formula & symmetry & theory & energy relative to fcc [meV/atom] \\
\hline
xenon & #229 & PET-OMAD-S+D3(BJ) (machine-learned potential) & 8.84 \\
krypton & #229 & r²SCAN+D4 & 5.77 \\